Na2Ni7O14 [R-3] / r2SCAN+U (remark: with most of the surface rearranged) / largest {hkl} Wulff area fraction 56 % / elongation ratio of the Wulff shape 1